Task: estimate the HSE06 result for oxygen vacancy with incorporated sulfur near the interface between amorphous HfO₂ and the amorphous InGa₃Zn₂O₈ beneath it (0.7 Å from interface 1 on the amorphous InGa₃Zn₂O₈ side) (remark: one site in one model; one charge is only metastable; the glass itself may hold the carrier; includes a wider rearrangement of the stack; an unsure charge correction; this method missed its lab check).
Answer: E(+6/+5) − E_V, with E_V of amorphous InGa₃Zn₂O₈ 3.64 eV

Task: estimate the r2SCAN result for W replacing Ga near the interface of an amorphous Al₂O₃ layer on amorphous InGa₃Zn₂O₈ (6.4 Å from interface 1 on the amorphous InGa₃Zn₂O₈ side) (remark: one site in one model; one charge is only metastable; the glass itself may hold the carrier; includes a wider rearrangement of the stack; an unsure charge correction).
Answer: E(+3/+2) − E_V, with E_V of amorphous InGa₃Zn₂O₈ 1.91 eV